Crystal  Space group  System  Functional  Remark  Result
Al4As2GaInSb4  Cm, #8  -  mBJ  -  theoretical smallest direct gap 0.725 eV
NiAg  Pmma  spins alternating (010) planes  PBEsol  doubtful  magnetic moment 0.16 μB/atom